Crystal  Symmetry  Method  Remark  Result
Fe2CoNi5  Cmmm, orthorhombic  optB88-vdW  doubtful: it includes the strain energy of another functional's geometry  formation energy -0.07 eV per atom
RbLiZnO2  C2/m  N12-SX  -  theoretical widest gap near the Fermi level 3.929 eV; theoretical gap between filled and empty levels 3.929 eV